compound, space group, case, theory, result
HfSnSi2O8, I-4, -, PBEsol, conduction-band effective mass 0.44 mₑ
Ti2NbN3, I4/mmm, +2.25% biaxial strain in the (001) plane, r2SCAN, average DOS within approximately ±0.2 eV of the Fermi level 0.456 states/eV per atom; total energy per atom referenced to zero strain 19.90 meV/atom; mean biaxial stress (tension positive) 13.81 GPa
SnSi3O8, Cmmm, -, HSE06@PBE, computed bandgap 5.36 eV
Ag2Ga2SSe3, P3m1, on the lattice of In2Ga2SSe3, optB88-vdW, average DOS within approximately ±0.2 eV of the Fermi level 0.739 states/eV per atom